DFT results

Formula & Case & Method & Remark & Length of the new O-Ti bond in the product [Å] \\
\hline
a-TiO$_{2}$ slab with 4.1 surface OH per nm² & reaction C3H9OSi* + H2O → C3H10OSi + OH* at a full inhibitor layer of (dimethylamino)trimethylsilane (bound by SiMe3(NMe2) + H* → SiC3H9* + C2H7N; 3.4 per nm²), A = 1.46 nm² per cell & r²SCAN+rVV10 & one patch of a glass that a learned potential made & 1.81 \\